First-principles data

In experiments on GaTe (C2/m), the ionisation energy is 4.95 eV.
Task: estimate the DFT-LDA result for a two-dimensional crystal of monoclinic GaTe in No. 12 (3L).
Answer: ionisation energy 5.0 eV